DFT results

Formula, Space group, Theory, Average volume per atom [Å^3/atom]
BaRu2H6, "Fd-3m, no. 227", r2SCAN, 9.6